wurtzite AlN [P63mc], Mg on Al's site next to S on N's site, charge +1, spin 1/2, about Cs symmetry, nucleus: Al with 4 N at 1.87 to 1.90 Å, 4.63 Å from the atom with the most spin, mean of 2 alike by r2SCAN on HSE06 geometries → e²qQ/h of ²⁷Al -2.36 MHz, N↑ − N↓ in the atom's Voronoi cell 0.003 electrons